DFT results

trimethylsilylated α-cristobalite SiO2(101) (2.4 OSiMe3/nm², 2.4 OH/nm²), Ga atom (bonded to 3 Cl, and to O of the surface) of intact adsorbed GaCl3, surface coverage 0.61 nm⁻² / r2SCAN on r2SCAN+rVV10 geometries (remark: one of several forms of this termination) / ground-state partial charge on Ga from Bader analysis: 1.66 e / final-state partial charge on Ga from Bader analysis, including the charge of the core hole: 1.97 e / gain in QTAIM electron population of the adsorbate due to the core hole (exaggerates the charge transfer): 0.16
2-atom Sb cluster on θ-TaN(0001) terminated by one monolayer of NH in the next N positions, lowest-energy isomer identified, without surface reaction / RPBE (remark: the same calculation in r2SCAN+rVV10 missed its lab check; an idealized termination) / Eb = [n E_adatom/slab − E_cluster/slab − (n − 1) E_slab]/n: 1.28 eV / E_detach (one atom to an isolated adatom): 2.57 eV / mean adsorption energy per atom relative to free atoms (positive = exothermic): 1.46 eV
alpha-Al2O3 (R-3c), interstitial Au, charge 0, spin 1/2, about C1 symmetry, nucleus: O with 3 Al at 1.82 to 1.95 Å and 1 Au at 2.23 Å, 2.23 Å from the atom with the most spin / DFT-HSE06 (remark: this charge is never the stable one) / PAW-sphere p spin population of the atom: 0.121 electrons
4H-SiC, Ni on the C site, 4H, C(k) site, neutral charge state / PBEsol (partly with r2SCAN force constants) + T-matrix (remark: not checked against measurements; from a small supercell, whose images affect the defect strongly) / lowest resonant phonon-scattering frequency, sharp or broad, from the scattering phase shifts: 3.6 THz